DFT results

Hf2CN4 in P-3m1 was studied in r2SCANh+SOC, where its calculated band gap equals 3.47 eV. tetragonal Ga$_4$PAsSb$_2$ in P$\bar{4}$m2, tetragonal (on the lattice of In4PAsSb2) was studied in HISS+SOC (remark: doubtful: the k-points may have missed a band edge, or a crossing of bands), where its calculated band gap equals 0.15 eV. Within DD-RSH-CAM, Sb3AsO4F4 in P1 is found to have a calculated band gap of 6.01 eV. orthorhombic HfNbN$_2$ in Pmm2, orthorhombic was studied in r2SCAN+SOC, where its calculated band gap equals 0.00 eV. Within OFR2, trigonal S1 Se1 Te2 Ti2 in P3m1 ((0001)-plane biaxial strain: -1.2%) is found to have a calculated band gap of 0.00 eV. orthorhombic Cd$_2$Zn$_3$S$_2$Se$_3$ in Imm2, orthorhombic (-2.25% uniaxial strain along [010], other dimensions held) was studied in DFT-HSE06, where its calculated band gap equals 2.13 eV. cubic pyrochlore calcium pyrotantalate (at 2.5 GPa) was studied in DFT-r2SCAN, where its calculated band gap equals 2.78 eV. Within DD-r2SCANH, Sr2Ca2Mg2AsP3 in Cm (+0.75% shear strain between [001] and [010]) is found to have a calculated band gap of 2.11 eV. glaserite-type K$_3$NaMo$_2$O$_8$ in P$\bar{3}$m1, trigonal was studied in GW (G0W0@r2SCAN), where its calculated band gap equals 7.22 eV. Within DFT-HSE06, tetragonal Sr$_3$In$_2$O$_6$ in I4/mmm, tetragonal is found to have a calculated band gap of 2.25 eV. Within mBEEF, 3R-tungsten disulfide in R3m, rhombohedral (at 1 GPa) is found to have a calculated band gap of 1.20 eV. Experiment gives WS2 (3R, R3m) at ambient pressure an optical gap of 2.07 eV. Within HSE06+D3(BJ), Lu2In2Se5S in Cm is found to have a calculated band gap of 1.41 eV. Within DFT-HSE06, orthorhombic V$_3$PtN in Pmmm, orthorhombic is found to have a calculated band gap of 0.00 eV. tetragonal Cu$_2$ZnSiTe$_4$ in I$\bar{4}$, tetragonal was studied in DFT-HSE06, where its calculated band gap equals 1.43 eV. In the lab, Cu2ZnSiTe4 (tetragonal, I-42m) shows a band gap of 1.47 eV. monoclinic Cd$_2$Sn$_3$O$_8$ in C2/m, monoclinic (at 3 GPa) was studied in r2SCAN0, where its calculated band gap equals 4.32 eV. Within SCAN, orthorhombic HfTaAl$_2$ in Cmmm, orthorhombic is found to have a calculated band gap of 0.00 eV.